First-principles data

| Compound | Space group | System | Theory | Remark | Result |
|---|---|---|---|---|---|
| disilicon dinitride oxide | Cmc2<sub>1</sub>, No. 36 | C<sub>N</sub>-C<sub>N</sub> associate, charge -1, spin 1/2, about C1 symmetry, nucleus: Si with 1 O at 1.63 Å, 2 N at 1.73 to 1.74 Å and 1 C at 1.78 Å, 1.78 Å from the atom with the most spin | DFT-HSE06 | - | net unpaired spin inside the atomic Voronoi polyhedron 0.020 electrons; local s-channel spin population (PAW-sphere projection) -0.003 electrons; local p-channel spin population (PAW-sphere projection) -0.003 electrons; integrated d spin density inside the atomic PAW sphere 0.009 electrons |
| ZnMgSe<sub>2</sub> | P-4m2, No. 115 | Ge<sub>Se</sub>, ordered alloy | DD-RSH-CAM | - | ε(2+/1+) − E<sub>v</sub> 1.21 eV; E<sub>c</sub> − ε(2+/1+) 2.54 eV; ε(1+/0) − E<sub>v</sub> 1.50 eV; E<sub>c</sub> − ε(1+/0) 2.25 eV; ε(0/1−) − E<sub>v</sub> 2.39 eV; E<sub>c</sub> − ε(0/1−) 1.36 eV |
| 4H-carborundum | - | Ga<sub>Si</sub>-O<sub>C</sub> associate, 4H polytype, charge -1, on the C site with 4 Si at 1.89 Å and the Si site with 4 C at 1.89 to 1.90 Å, atom: C with 3 Si at 1.84 to 1.85 Å and 1 Ga at 1.98 Å, 2.0 Å from the defect | PBEsol ΔSCF on r2SCAN geometries | such values missed their lab check | C 1s XPS chemical shift vs. the equivalent site in the defect-free crystal -0.83 eV; C 1s XPS chemical shift vs. the mean of all carbon sites in the defect-free crystal -0.81 eV |
| wurtzite aluminium nitride | - | vanadium on the Al site, ground-state structure at each charge state q | DFT-r2SCAN | not checked against measurements | relaxation volume of the defect with charge +2, electron chemical potential at the VBM 1.6 Å^3; relaxation volume at charge +2, Fermi level at the bottom of the conduction band 15.1 Å^3; sensitivity of the defect formation energy to biaxial tensile strain in the (001) plane, charge state +2, electron chemical potential at the VBM 143 meV/%; dE_f/dε (uniaxial stress ∥ [100], tensile ε > 0, q = +2, E<sub>F</sub> = E<sub>VBM</sub>) 51 meV/% |